Computed values

With r2SCAN, we obtain for Li2Pb2O5 (C2/m) a formation energy of -1.30 eV per atom. With r2SCAN, we obtain for LuOsB4 (Cmmm) a formation energy of -0.63 eV per atom. Calculations on anatase TiO2 with HSE06 yield a formation energy of -3.21 eV per atom. Experiment gives it a formation enthalpy of -912.5 kJ/mol (anatase, 298 K). Calculations on SrRhSn (Pnma) with PBEsol yield a formation energy of -0.60 eV per atom. Calculations on LuTc2Si2 (I4/mmm) with r2SCAN yield a formation energy of -0.62 eV per atom. Calculations on ErTl (Pm-3m) with r2SCAN yield a formation energy of -0.41 eV per atom. Calculations on ThOsBN (P4/nmm) with r2SCAN yield a formation energy of -1.03 eV per atom. Calculations on Ti6OsSb (P4/mmm) with r2SCAN yield a formation energy of -0.36 eV per atom. Calculations on LiHg2SbF6 (P1) with r2SCAN yield a formation energy of -2.12 eV per atom. With r2SCAN, we obtain for Ti4As3 (I-43d) a formation energy of -0.99 eV per atom. With rev-vdW-DF2, we obtain for BaHI (P4/nmm) a formation energy of -1.32 eV per atom. Calculations on half-Heusler MnCoSb (F-43m) with r²SCAN+rVV10 yield a formation energy of -0.15 eV per atom. Calculations on Th4PdZn (I422) with r2SCAN yield a formation energy of -0.34 eV per atom. Calculations on AuSi3P3 (R3m) with r²SCAN+rVV10 yield a formation energy of -0.12 eV per atom. With r²SCAN+rVV10, we obtain for cubic PbHfO3 a formation energy of -2.77 eV per atom. With optB86b-vdW, we obtain for SiBr2 (Pnma) a formation energy of -0.61 eV per atom.